First-principles data

[HSE06 on r2SCAN geometries] amorphous InZnO_x (In/Zn = 5/1), In atom (bonded to 5 O; 3.99 Å from the defect) at interstitial H (charge -1; as H on metal; nearest metals In at 1.9 Å, In at 2.0 Å, In at 2.9 Å, Zn at 3.1 Å and Zn at 3.4 Å) (remark: such values missed their lab check, which had only other elements; a learned potential made the glass; usually not the lowest form at this charge; the sign means little, as η is near 1): ¹¹⁵In C_Q = 149 MHz